Calculated properties

Within optB88-vdW, a freestanding sheet of WReSe₂S₂ (remark: doubtful: the cell and its end members may not have kept one structure) is found to have a ΔE_mix vs. isostructural 2D WReS₄ and 2D WReSe₄ of -3.205 meV/atom.